Computed values

Crystal & Case & Functional & Remark & Result \\
\hline
otherwise hydrogen-covered (111) surface of silicon & reaction Br* + H* → HBr(g) (recombinative desorption) at two neighbouring top atoms (Si-Br and Si-H), A$_{cell}$ = 1.15 nm² & r2SCAN+rVV10 & not checked against measurements & E(separated products) − E(initial state) 3.29 eV; reaction energy to the adsorbed products, before desorption 3.10 eV; desorption energy of the gas-phase product 0.19 eV \\
reaction Al(iPr-amd)(CH3)2* → Al(iPr-amd)(CH3)* + CH3* on Co(0001) & iPr-amd: N,N'-diisopropylacetamidinate & optB88-vdW//rev-vdW-DF2 & this method puts whole depositions too far uphill & reaction energy with each species adsorbed separately -0.66 eV \\
the reaction HCOOH* → HCOO* + H* on Ru(0001) precovered with 1.9 chd per nm² & 1.59 nm² cell, chd: 1,3-cyclohexadiene & rev-vdW-DF2 & not checked against measurements & reaction energy with each species adsorbed separately -1.19 eV \\
IrF$_{6}$(ads) → IrF$_{5}$(ads) + F(ads) on the Ir(100) surface & - & optB88-vdW//rev-vdW-DF2 & this method puts whole depositions too far uphill & reaction energy with each species adsorbed separately -1.35 eV \\
otherwise clean InP(110) & reaction SiH3* → SiH2* + H* (decomposition of an adsorbed fragment; the group's H moves to a surface P atom that is three or more bonds from its site, and its Si atom bonds to a surface In atom that is two bonds from its site) at two bonded surface atoms (In-SiH3 and P-H), 1.47 nm² cell & r2SCAN+rVV10 & not checked against measurements & reaction energy, E(products) − E(reactants) 0.62 eV; best-site reaction energy to the product, among the sites sampled 0.31 eV \\
CHCHCHCHCC(ads) → CCHCHCHCC(ads) + H(ads) on the Rh(100) surface & - & r2SCAN+rVV10//rev-vdW-DF2 & not checked against measurements & reaction energy with each species adsorbed separately -0.10 eV \\
decomposition of surface-bound CH$_{3}$N(CH)CH$_{2}$ to surface-bound CH$_{3}$NCH$_{2}$ and CH on aluminum-terminated NiAl(100) & - & rev-vdW-DF2 & not checked against measurements & reaction energy with each species adsorbed separately -0.54 eV \\
reaction Hf(CH3)(NH3)Cp2* → Hf(NH3)Cp2* + CH3* on Hf/N-terminated HfN(100) & - & RPBE//rev-vdW-DF2 & this method puts whole depositions too far uphill & reaction energy with each species adsorbed separately -0.28 eV \\
elementary step CCHCH$_{2}$CHCCH$_{2}$CH$_{2}$CO* + O* → CCHCH$_{2}$CHCCHCH$_{2}$CO* + OH* on Pt(111) & - & optB88-vdW//rev-vdW-DF2 & not checked against measurements & reaction energy with each species adsorbed separately 0.10 eV \\
CH$_{3}$CH(CH$_{3}$)NH* → CH$_{3}$CH(CH$_{3}$)N* + H* step on a η2-CuAl(001) slab with Al/Cu termination, Miller indices referred to axes b < c < a & - & rev-vdW-DF2 & not checked against measurements & reaction energy with each species adsorbed separately 0.75 eV \\
the reaction CH2* → CH* + H* on Si-terminated HfSi(210) (axes b < c < a) & - & rev-vdW-DF2 & not checked against measurements & reaction energy with each species adsorbed separately 0.26 eV \\
reaction TaH(NH2)Cp2* → TaHCp2* + NH2* on N-terminated ε-TaN(10-11) & - & RPBE//rev-vdW-DF2 & this method puts whole depositions too far uphill; an adsorbate's ring lies on the surface, and has nearly left its metal & reaction energy with each species adsorbed separately -1.40 eV \\
the reaction AlH(CH3)2* → Al(CH3)2* + H* on Al-terminated RuAl(100) precovered with 1.9 tmm per nm² & 1.07 nm² cell, tmm: trimethylenemethane & rev-vdW-DF2 & this method puts whole depositions too far uphill & reaction energy with each species adsorbed separately 0.77 eV \\
reaction of adsorbed Si$_{3}$H$_{8}$ with adsorbed F to give adsorbed SiH$_{3}$SiH$_{2}$SiH$_{2}$ and HF on the Si-terminated hexagonal MoSi$_{2}$(10$\bar{1}$1) surface & - & r2SCAN+rVV10//rev-vdW-DF2 & not checked against measurements; a bond is so stretched that an adsorbate may be little more than its pieces & reaction energy with each species adsorbed separately 0.15 eV \\
non-crystalline SiO$_{2}$ with 4.1 surface OH per nm² & reaction O-H* + O-Cu(dmap)* → (O)2Cu* + Hdmap (later ligand exchange; following O-H* + Cu(dmap)2 → O-Cu(dmap)* + Hdmap; the grafted Cu is bonded to one O of the surface; dmap = 1-dimethylamino-2-propoxo), in-plane supercell area 1.45 nm² & HSE06-D3(BJ)//r2SCAN+rVV10 & not checked against measurements; one patch of a glass that a learned potential made & ΔE$_{rxn}$ (separated products, best site found) 2.38 eV \\
reaction C2H2* → 2 CH* on Si/Ti-terminated C54-TiSi2(131) (axes a < b < c) & - & rev-vdW-DF2 & not checked against measurements & reaction energy with each species adsorbed separately -0.04 eV \\